Calculated properties

## OH-terminated α-cristobalite SiO$_{2}$(101) with 4.9 OH nm⁻² as single silanols, reaction B-O-H* + ZnEt2 → B-O-ZnEt* + C2H6 (next cycle's ligand exchange; following O-H* + BCl3 → O-BCl2* + HCl and then O-BCl2* + H2O → O-BCl(OH)* + HCl and then O-BCl(OH)* + H2O → O-B(OH)2* + HCl; the grafted B is bonded to one O of the surface), cell area 1.63 nm²
rev-vdW-DF2//r2SCAN+rVV10 results
remark: not checked against measurements
E(pre-reaction complex) − E(surface) − E(gas-phase reactant): -0.57 eV
reaction energy from separated reactants to separated products: -1.39 eV
overall reaction energy at the most favourable site found (isolated reactants → isolated products): -1.45 eV
energy of the adsorbed products relative to the separated reactants, prior to desorption: -1.51 eV
desorption energy of the gas-phase product: 0.12 eV

## β-Ga2O3 (C2/m), Cl on O's site next to Mg on Ga's site, charge +1, spin 1/2, on the O site with 3 Ga at a mean 1.91 Å and the Ga site with 6 O at a mean 2.00 Å, about C1 symmetry, nucleus: Cl with 2 Ga at 2.24 to 2.40 Å and 1 Mg at 2.40 Å, part of the defect, 3.14 Å from the atom with the most spin
hybrid DFT (HSE06) results
³⁵Cl quadrupole coupling constant: -19.1 MHz
asymmetry parameter η: 0.56
integrated spin magnetization in the atom's Voronoi volume: -0.001 electrons

## intermediate in the aqueous cleavage of the Si-O bond of Si(OSiH3)2(OH)-OH (a cluster model of SiO2) by OH⁻, 3 further explicit waters, etchant at 1 mol/L, associative path; at this point: adduct
ωB97M-V/SMD//B3LYP-D4 results
Si(central)–O(leaving) Wiberg index: 0.55
IAO atomic charge at the Si centre: 1.85 e
IAO charge on the leaving O: -0.90 e

## Si$_{3}$H$_{8}$ adsorbed on Si-terminated NbSi$_{2}$(10$\bar{1}$2) precovered with 9.1 Cl per nm², supercell area of 1.53 nm²
rev-vdW-DF2 results
remark: the surface itself rearranges; an adsorbed state may be short-lived; it may split as it lands; the layer has a lower arrangement that the search missed; the search may have missed a lower arrangement of the layer; may include a further rebuilding of the surface
net adsorbate charge (Bader partitioning of the electron density): 0.02 e
change in surface work function after adsorption: 0.00 eV
wavenumber of the stiffest harmonic adsorbate mode: 2170 cm⁻¹

## polar o-phase (Pca21) Hf$_{0.5}$Zr$_{0.5}$O$_{2}$(001) with TaC(110) top and bottom contacts shorted together, 8 cation planes, ordered alloy model, TaC in the rock-salt structure strained to fit the film, abrupt interfaces with a single polar domain, P counted from cubic fluorite, plane numbering from the interface the polarization is directed away from
r2SCAN+rVV10 results
remark: not checked against measurements
local density of states at the Fermi energy in cation plane 1: 0.043 per eV per cation
local density of states at the Fermi energy in cation plane 2: 0.0022 per eV per cation
local density of states at the Fermi energy in cation plane 3: 0.00018 per eV per cation
local density of states at the Fermi energy in cation plane 4: 2.3e-05 per eV per cation
local density of states at the Fermi energy in cation plane 5: 4.1e-05 per eV per cation
local density of states at the Fermi energy in cation plane 6: 0.00044 per eV per cation

## slab model of the orthorhombic Pca21 Hf$_{0.5}$Zr$_{0.5}$O$_{2}$ (100) surface (free-standing, 6 cation layers), polar axis c, Hf and Zr in alternate planes, 1×2 cell, bare, doped with 1 Ta for Hf and 1 N for O per 51 Å² cell, dopants in the second cation layer at the face with the lower vacuum level before doping
r2SCAN+rVV10 results
remark: not checked against measurements; the doped film is only metastable
mean effective coordination number (ECoN) of Ta: 5.4
avg. bond length (Ta): 1.995 angstrom
average Bader charge on the tantalum atoms: 2.85 e
mean cation coordination number of N: 4
avg. bond length (N): 2.180 angstrom
average Bader charge on the nitrogen atoms: -1.62 e

## alpha-quartz GeO2 (P3121), interstitial Ca, in the lowest form on its migration path
DFT (PBEsol) results
remark: not checked against measurements
lowest principal elastic dipole moment at charge +2 and E$_{F}$ = E$_{v}$ (positive sign: defect expands the lattice): -0.1 eV
middle eigenvalue of the elastic dipole tensor, charge state +2, E$_{F}$ at the valence band maximum (positive for lattice expansion): 4.4 eV
largest elastic dipole eigenvalue at charge +2, Fermi energy at the valence-band maximum (positive if the lattice expands): 9.2 eV

## amorphous In-Ga oxide (In:Ga = 2:1), O atom (bonded to 3 In and 1 Ga; 3.35 Å from the defect) at an O vacancy (charge +2; the missing O was bonded to 4 In; nearest metals In at 2.1 Å, In at 2.2 Å, In at 2.4 Å, In at 2.7 Å and In at 3.2 Å)
DFT (r2SCAN) results
remark: such values missed their lab check; a learned potential made the glass
¹⁷O quadrupole coupling C_Q (eQV_zz/h): 1.76 MHz
electric field gradient asymmetry parameter: 0.70

## Si4O5N2 on Si(001), Si atom (bonded to 2 O at 1.63 Å, 1 N at 1.71 Å and 1 S at 2.10 Å; bonded to the added S; 2.7 Å into the amorphous Si4O5N2 from the interface) at an N dangling bond (backed by two Si) with S in place of the N (charge 0; 4.0 Å into the amorphous Si4O5N2 from the interface) in a stack
HSE06 ΔSCF results
remark: atoms' shifts narrowly missed their lab check; one small model of the interface; the frozen core made Si's shifts 12% too large in test molecules
Si 2p core-level shift relative to the same atom in the defect-free structure: 0.03 eV

## GaN, Be–Mn defect pair ($\mathrm{Be_{i}}$–$\mathrm{Mn_{Ga}}$), most stable geometry for each charge state
DFT (r2SCAN) results
remark: not checked against measurements
lowest principal elastic dipole moment at charge +2 and E$_{F}$ = E$_{v}$ (positive sign: defect expands the lattice): 6.0 eV
middle eigenvalue of the elastic dipole tensor, charge state +2, E$_{F}$ at the valence band maximum (positive for lattice expansion): 13.3 eV
largest elastic dipole eigenvalue at charge +2, Fermi energy at the valence-band maximum (positive if the lattice expands): 13.6 eV

## Si-N bond breaking by acid hydrolysis (H$_{3}$O⁺, aqueous) in the SiF$_{3}$-N(CH$_{3}$)$_{2}$ cluster model of SiCN, 1 M etchant, 3 more waters treated explicitly, associative channel
ωB97M-V/SMD//B3LYP-D4 results
remark: this method missed its lab check; ωB97M-V's Si-N barriers are far below those from measured etch rates
gas-phase electronic contribution to ΔG‡ at 25 °C: 62.7 kJ/mol
continuum solvation component of the Gibbs free energy barrier at 25 °C: 21.2 kJ/mol
ΔZPE‡ at 25 °C: -12.9 kJ/mol
finite-temperature enthalpy correction to the Gibbs free energy barrier (without ZPVE) at 25 °C: 5.1 kJ/mol
entropy term (-TΔS) of the free energy barrier at 25 °C: -15.2 kJ/mol

## hydroxylated bixbyite Y$_{2}$O$_{3}$(111) (3.1 bridging OH nm⁻²), reaction OH* + MeSO3H → O3SMe* + H2O (surface group's replacement), 1.94 nm² supercell
RPBE//r2SCAN+rVV10 results
remark: not checked against measurements; a barrierless path may exist; a higher saddle may lie on the way; a lower path may exist; the product isn't quite the equation's; the saddle covers only a later part of the step; the saddle covers only part of the step; the saddle may be that of another motion
E$_{a}$,rev (from adsorbed products): 0.60 eV

## amorphous mixed oxide of indium, gallium and zinc in the atomic proportions 1:3:6, Zn atom (bonded to 4 O at 1.92 to 2.18 Å), defect-free quenched configuration #6
HSE06 on r2SCAN geometries results
remark: such values missed their lab check; a learned potential made the glass
⁶⁷Zn NMR quadrupolar coupling parameter C_Q: 24.7 MHz

## monoclinic ZrO$_{2}$ (P2$_{1}$/c), Ge–Ca defect pair ($\mathrm{Ge_{Zr}}$–$\mathrm{Ca_{Zr}}$), most stable geometry for each charge state
DD-r2SCAN results
remark: the pair may not be bound; not checked against measurements
relaxation volume (charge state -4, electron reservoir at the VBM): 22.2 Å³
relaxation volume ΔV$_{rel}$ of the -4 charge state, Fermi energy at the conduction band edge: 21.0 Å³
strain derivative of the defect formation energy, dE_f/dε, for biaxial tension in the (001) plane, q = -4, E$_{F}$ at the VBM: -414 meV/%
formation energy change per unit tensile strain under [100] uniaxial stress, q = -4, E$_{F}$ at the valence band maximum: -275 meV/%

## parallel bilayer of CdI2-type ZnCl2 on PtS2 midway between AbC AbC and AbC BcA stacking, stacking written from the bottom layer up, anion sites capitalized, lattice mismatch fully accommodated by strain
r2SCAN+rVV10 results
remark: not checked against measurements
total energy relative to the AbC AbC-stacked bilayer: 11.42 meV per unit cell
d$_{int}$ (distance between the layers' facing atomic planes): 3.201 angstrom
change in electrostatic potential from the bottom vacuum to the top vacuum: 133.6 mV

## two-step (AB) thermal ALD of Ni on single-crystal Ni(111), A = NiCl$_{2}$, B = N$_{2}$H$_{4}$, doses: 10 Pa for 2 s then 100 Pa for 10 s, with 5 s purges
a mean-field microkinetic model on optB88-vdW//rev-vdW-DF2 (worse than guessing on published processes) results
remark: this model missed its lab check; growth may be false or begin too cold, as the functionals may put it too far downhill; saturation is unsure, as dense layers rebuild the surface
T$_{min}$ of the ALD window (scan range 50–400 °C): 325 °C
upper temperature limit of the ALD window (scanned from 50 to 400 °C): 375 °C

## amorphous In-Zn mixed oxide with a molar In-to-Zn ratio of 1:3, O atom (bonded to 1 In and 3 Zn; 2.69 Å from the defect) at an O vacancy (charge +2; the missing O was bonded to 1 In and 3 Zn; nearest metals Zn at 2.3 Å, Zn at 2.3 Å, Zn at 2.5 Å, In at 2.5 Å and Zn at 3.1 Å)
LAK on r2SCAN geometries results
remark: such values missed their lab check; a learned potential made the glass; includes a lasting rearrangement of the glass
¹⁷O quadrupole coupling C_Q (eQV_zz/h): 3.18 MHz

## CuInP$_{2}$S$_{6}$-type monolayer of CuAlP$_{2}$Se$_{6}$, uniform polarization reversal at fixed lattice
DFT (PBEsol) results
remark: not checked against measurements
ferroelectric switching barrier: 6.68 meV per 10-atom cell

## interstitial oxygen near the SiO$_{2}$-on-Si$_{0.5}$Ge$_{0.5}$(001) interface, Si$_{0.5}$Ge$_{0.5}$ strained to Si, 0.1 Å into the Si0.5Ge0.5 from interface 1, bonded to 2 Si at charge 0, bonded to 2 Si at charge -2, Fermi level at the VBM of Si0.5Ge0.5, against O2 molecules
hybrid DFT (HSE06) results
remark: one site in one model; not checked against measurements
E$_{f}$ (q = 0): -3.88 eV

## anatase TiO$_{2}$ (I4$_{1}$/amd), interstitial Ni ($\mathrm{Ni_{i}}$) diffusion, path: the lowest for long-range travel, charge +2
DFT (r2SCAN) results
remark: a rival form or path lies close; not checked against measurements
pressure derivative of the migration barrier, dE_m/dP: 1.6 Å³

## fluorinated wurtzite ZnO(10-10), with 11.9 F per nm², Cl atom (in AlCl2; bonded to Al; Cl-Al 2.08 Å) of reacted AlCl3 (split into AlCl2 (on F and O) and Cl (on Zn)), coverage 0.75 per nm²
HSE06 ΔSCF on r2SCAN+rVV10 geometries results
remark: not checked against measurements; the surface is metastable, as it has a lower form; other products may be lower
Cl 2p3/2 core-level shift (CLS) from the line of Cl bound to Al in gas-phase AlCl$_{3}$: -1.20 eV

## (10$\bar{1}$0) surface of β-Si$_{3}$N$_{4}$ bearing 4.5 NH$_{2}$ and 4.5 NH per square nanometer, band of the N-H stretch of NH bonded to two Si (2 modes per cell) at the reacting site after the step N-H* + Hf(NMe2)4 → N-Hf(NMe2)3* + HNMe2, 1.3 nm² surface cell
r2SCAN+rVV10 results
remark: not checked against measurements; the product may have lower forms
IR intensity per cell with the field normal to the surface: 39 km/mol

## 2H-MoS2 (P63/mmc), Ti on Mo's site next to interstitial H, 2H polytype, at the measured lattice, charge -1, atom: S with 1 Ti at 2.39 Å and 2 Mo at 2.41 Å, 2.4 Å from the defect
PBEsol ΔSCF on r2SCAN geometries results
remark: such values missed their lab check, which had only other elements
S 2p core-level shift relative to the perfect crystal: -0.90 eV

## zinc-blende Si$_{0.5}$Ge$_{0.5}$, vacancy–P defect pair ($\mathrm{V_{Si}}$–$\mathrm{P_{Ge}}$), ordered compound, not a random alloy, M$_{tot}$(q = 0) = 1 μB, M$_{tot}$(q = -1) = 2 μB
DD-r2SCAN + one-dimensional multiphonon theory with HSE06 coupling results
remark: the spin is unsure; from an extrapolated curve; other routes probably dominate; such values missed their lab check badly, and real capture can be far faster
direct nonradiative multiphonon electron capture cross section at T = 300 K, initial charge state 0: 3.6e-24 cm²